DFT results

gas-phase dissociation ZnMe(OAc) → ZnMe + OAc by r2SCAN-D4//ωB97X-D3(BJ) (remark: not checked against measurements) => bond strength (BDE, 0 K) 4.19 eV
cleavage of the YCl2–NCO bond in gas-phase YCl2(NCO) by r2SCAN-D4//ωB97X-D3(BJ) (remark: not checked against measurements) => bond strength (BDE, 0 K) 5.22 eV
removal of one hydrogen atom from an isolated SiHI molecule to leave SiI by PBE0-D3(BJ)//ωB97X-D3(BJ) (remark: not checked against measurements) => bond strength (BDE, 0 K) 2.89 eV
gas-phase dissociation GeH3(NHMe) → GeH2(NHMe) + H by ωB97M-V//ωB97X-D3(BJ) (remark: not checked against measurements) => bond strength (BDE, 0 K) 3.37 eV
gas-phase dissociation Ni(acac) → Ni + acac, acac: acetylacetonato by ωB97M-V//ωB97X-D3(BJ) (remark: not checked against measurements) => bond strength (BDE, 0 K) 4.04 eV
cleavage of the Mo(CO)–NO bond in gas-phase Mo(CO)(NO) by r2SCAN-D4//ωB97X-D3(BJ) (remark: not checked against measurements; a ground state's spin is unsure) => bond strength (BDE, 0 K) 3.25 eV
BeS → Be + S (gas phase) by PBE0-D3(BJ)//ωB97X-D3(BJ) (remark: not checked against measurements) => bond strength (BDE, 0 K) 3.39 eV
removal of one fluorine atom from an isolated SOF4 molecule to leave SOF3 by CCSD(T)//ωB97X-D3(BJ) (remark: not checked against measurements) => bond strength (BDE, 0 K) 3.78 eV
gas-phase dissociation SiEtF3 → SiF3 + C2H5 by B2GP-PLYP-D3(BJ)//ωB97X-D3(BJ) (remark: not checked against measurements) => bond strength (BDE, 0 K) 4.09 eV
gas-phase dissociation Hf(NMe2)2(NEtMe) → Hf(NMe2)(NEtMe) + NMe2 by PBE0-D3(BJ)//ωB97X-D3(BJ) (remark: not checked against measurements) => bond strength (BDE, 0 K) 3.86 eV
gas-phase dissociation BMe(NEt2) → B(NEt2) + CH3 by CCSD(T)//ωB97X-D3(BJ) (remark: not checked against measurements) => bond strength (BDE, 0 K) 2.81 eV
gas-phase dissociation Ga(NEt2) → Ga + NEt2 by B2GP-PLYP-D3(BJ)//ωB97X-D3(BJ) (remark: not checked against measurements) => bond strength (BDE, 0 K) 3.19 eV
removal of one hydrogen atom from a free CH2FCH=CH2 molecule to leave CHFCHCH2, parent molecule: 3-fluoropropene by ωB97M-V//ωB97X-D3(BJ) (remark: not checked against measurements) => bond strength (BDE, 0 K) 3.53 eV
gas-phase dissociation BMe2(OiPr) → BMe2 + OiPr by CCSD(T)//ωB97X-D3(BJ) (remark: not checked against measurements) => bond strength (BDE, 0 K) 5.98 eV
Rh–CO bond cleavage in gas-phase Rh(CO) by PBE0-D3(BJ)//ωB97X-D3(BJ) (remark: not checked against measurements; a ground state's spin is unsure; an atom's spin-orbit lowering may be too small) => bond strength (BDE, 0 K) 2.19 eV
removal of one oxygen atom from an isolated WO2S molecule to leave WOS by B2GP-PLYP-D3(BJ)//ωB97X-D3(BJ) (remark: not checked against measurements; a ground state's spin is unsure) => bond strength (BDE, 0 K) 6.60 eV
gas-phase dissociation ZrCl4(SMe2) → ZrCl4 + Me2S by ωB97M-V//ωB97X-D3(BJ) (remark: not checked against measurements) => bond strength (BDE, 0 K) 0.77 eV
the gas-phase dissociation SeH(SH) → Se(SH) + H by r2SCAN-D4//ωB97X-D3(BJ) (remark: not checked against measurements) => bond strength (BDE, 0 K) 2.73 eV
the gas-phase dissociation AlCpH → AlH + Cp by PBE0-D3(BJ)//ωB97X-D3(BJ) (remark: not checked against measurements) => bond strength (BDE, 0 K) 2.29 eV
the gas-phase dissociation GeH2(NH2)2 → GeH(NH2)2 + H by r2SCAN-D4//ωB97X-D3(BJ) (remark: not checked against measurements) => bond strength (BDE, 0 K) 3.26 eV
removal of one hydrogen atom from a free CF3CH=CHF molecule to leave CF3CHCF, parent molecule: (E)-1,3,3,3-tetrafluoropropene by B2GP-PLYP-D3(BJ)//ωB97X-D3(BJ) (remark: not checked against measurements) => bond strength (BDE, 0 K) 4.80 eV
gas-phase dissociation Mo(MeCp)(CO)2(NO) → Mo(MeCp)(CO)(NO) + CO by B2GP-PLYP-D3(BJ)//ωB97X-D3(BJ) (remark: not checked against measurements) => bond strength (BDE, 0 K) 2.29 eV
removal of one bromine atom from an isolated AsHBr molecule to leave AsH by r2SCAN-D4//ωB97X-D3(BJ) (remark: not checked against measurements) => bond strength (BDE, 0 K) 2.71 eV
the gas-phase dissociation ZnEtCl → ZnCl + C2H5 by PBE0-D3(BJ)//ωB97X-D3(BJ) (remark: not checked against measurements) => bond strength (BDE, 0 K) 2.82 eV